First-principles data

With transition-state theory on r2SCAN+rVV10 (no better than guessing on published processes), we obtain for the initial uptake of SiCl4 with no inhibitor on bare Si(100), with buckled dimers (p(2×2)) versus amorphous Si3N4 with 4.3 NH2 and 4.3 NH per nm² (partial pressure of the precursor: 10 Pa) (remark: this method missed its lab check on sticking probabilities; first steps on ideal surfaces, not a film's selectivity; one patch of a glass that a learned potential made; the slab has a lower form; this approach missed its lab check on selectivity; uptake on bare Si may be too low) a log10 of the ratio of the uptake rate on bare Si to that on Si3N4 at 400 °C of -1.8, a log10 of the ratio of the uptake rate on bare Si to that on Si3N4 at 500 °C of -1.4 and a log10 of the ratio of the uptake rate on bare Si to that on Si3N4 at 600 °C of -1.2.